Compound, System, Method, Remark, Smallest bonded C–F distance [Å], Maximum bond distance r_max(C–F) [Å], Adsorbate–surface C–N bond length [Å], Adsorbate–surface C–Si bond length [Å], Height z (z = 0 at the top heavy atom of the adsorbate-free surface) [Å]
"non-crystalline Si2N2O with 1.7 NH2, 3.4 OH and 3.4 NH terminations per nm²", "C atom (in CF2; bonded to 2 F, and to N and Si of the surface) of reacted CF2 (inserted into a surface Si-N bond), surface concentration Γ = 0.85 nm⁻²", r²SCAN+rVV10, "one small patch, and a learned potential made the glass; the surface is metastable, as it has a lower form; other products may be lower", 1.40, 1.42, 1.40, 1.91, -1.6